{"formula": "Rb2NaP", "sg": "P63/mmc", "case": "+1.5% biaxial strain in the (0001) plane", "xc": "LDA", "cell volume per atom [A^3/atom]": 31.4}
{"formula": "MgHg4SeTe4", "sg": "R3m", "xc": "optB88-vdW", "cell volume per atom [A^3/atom]": 35.6}